Calculated properties

Q: What does GGA-PBEsol give for a (001)-oriented surface of YNi4As2 in P42/mnm, #136 (d_slab = 3.7 Å)?
A: The near-Fermi-level density of states (DOS, window half-width ≈ 0.2 eV) is 0.850 states/eV per atom.